F diffusion along the coincidence interface of W(110) with N-terminated TiN(111), 14:13 coincidence cell, rotation angle 0.8°, TiN strained by 0.8% and -2.2% | RPBE (remark: the same calculation in r2SCAN missed its lab check; an idealized interface) | migration barrier of the F_W–V_W complex in the [-111] direction 2.50 eV | migration barrier of the F_W–V_W complex in the [1-12] direction 2.50 eV